First-principles data

near-interfacial C_i defect in the SiO₂-on-4H-SiC(11̄00) structure, 1.1 Å into amorphous SiO₂ from interface 1, bonded to 1 C + 1 O at charge +2 and to 1 O at charge -2 / HISS (remark: one site in one model; one charge is only metastable; includes a wider rearrangement of the stack; its rebonding leaves an atom further out short of a bond; the same calculation in HSE06 missed its lab check) / ε(+2/+1) − E_VBM, 4H-SiC -0.10 eV / ε(-1/-2) − E_VBM, 4H-SiC 3.89 eV